Calculated properties

[MACE-MPA-0 (machine-learned potential)] cubic Hf4B3C (space group Pm-3m): excess enthalpy over a mechanical mixture of Fm-3m HfC and Fm-3m HfB = 39.74 meV per atom
[DFT-r2SCAN] tetragonal Hf8B3C5 (space group I4/mmm) (remark: doubtful): excess enthalpy over a mechanical mixture of Fm-3m HfC and Fm-3m HfB = 25.01 meV per atom